Computed values

Formula, Space group, Method, Result
RuSiW, #189, PET-OMat-S (machine-learned potential), shear modulus (VRH average) 114.4 GPa; modulus of elasticity (Hill average) 299.0 GPa; stiffness matrix element C11 439.6 GPa; stiffness matrix element C12 174.5 GPa; stiffness matrix element C13 181.3 GPa; stiffness matrix element C33 371.5 GPa
O4PbW, #52, MACE-MPA-0 (machine-learned potential), shear modulus (VRH average) 29.79 GPa; modulus of elasticity (Hill average) 76.26 GPa; highest phonon frequency at q = 0 for the cell used in the calculation 930.3 cm^-1; Voigt-Reuss-Hill Poisson ratio ν_VRH 0.280; polycrystalline longitudinal sound velocity 3.404 km/s; transverse elastic wave velocity in the polycrystal 1.881 km/s
Sc3GaN4, R-3m, SevenNet-0 (machine-learned potential), shear modulus (VRH average) 101.7 GPa; modulus of elasticity (Hill average) 263.1 GPa; stiffness matrix element C11 353.4 GPa; stiffness matrix element C12 155.2 GPa; stiffness matrix element C13 130.5 GPa; stiffness matrix element C33 371.0 GPa
AsB2Sb, #115, DFT (PBEsol), shear modulus (VRH average) 101.5 GPa; modulus of elasticity (Hill average) 237.6 GPa; stiffness matrix element C11 266.8 GPa; stiffness matrix element C12 23.58 GPa; stiffness matrix element C13 67.52 GPa
InOSeY, #160, MACE-MPA-0 (machine-learned potential), shear modulus (VRH average) 24.54 GPa; modulus of elasticity (Hill average) 63.41 GPa; stiffness matrix element C11 102.0 GPa; stiffness matrix element C12 39.74 GPa; stiffness matrix element C13 28.41 GPa; stiffness matrix element C33 71.13 GPa
B2CoFe, #38, SevenNet-l3i5 (machine-learned potential), shear modulus (VRH average) 95.04 GPa; modulus of elasticity (Hill average) 256.0 GPa; Voigt-Reuss-Hill Poisson ratio ν_VRH 0.347; polycrystalline longitudinal sound velocity 7.502 km/s; transverse elastic wave velocity in the polycrystal 3.635 km/s; Θ_D (elastic) 611.4 K
AlMo6Pt, #200, EAM (force field), shear modulus (VRH average) 103.4 GPa; modulus of elasticity (Hill average) 269.9 GPa; stiffness matrix element C11 407.0 GPa; stiffness matrix element C12 143.3 GPa; stiffness matrix element C44 87.79 GPa; Voigt-Reuss-Hill Poisson ratio ν_VRH 0.305
Al2GaN4Sc, #111, PET-OMAD-S+D3(BJ) (machine-learned potential), shear modulus (VRH average) 74.03 GPa; modulus of elasticity (Hill average) 195.7 GPa; stiffness matrix element C11 244.8 GPa; stiffness matrix element C12 148.2 GPa; stiffness matrix element C13 152.8 GPa; stiffness matrix element C33 249.7 GPa